With r2SCAN+rVV10 shifted to the HSE06 gap, we obtain for C₄HN₅ (P2₁/c, no. 14) a refractive index at 589 nm (along b) of 1.59, a refractive index at 589 nm (at 11° from a) of 1.87 and a refractive index at 589 nm (at 15° from c) of 2.03.
With r2SCAN+rVV10 shifted to the HSE06 gap, we obtain for PdO2 (P-3m1) a refractive index at 589 nm (across c) of 3.57 and a refractive index at 589 nm (along c) of 2.78.
Calculations on LiPbUS4 (Imma) with r2SCAN shifted to the HSE06 gap yield a refractive index at 589 nm (along a) of 3.26, a refractive index at 589 nm (along b) of 3.09 and a refractive index at 589 nm (along c) of 3.28.
Calculations on C₂H₅KN₃O₄PS (P1̄, no. 2) with r2SCAN+rVV10 shifted to the HSE06 gap yield a refractive index at 589 nm (at 48° from c) of 1.56, a refractive index at 589 nm (at 34° from b) of 1.72 and a refractive index at 589 nm (at 39° from a) of 1.80.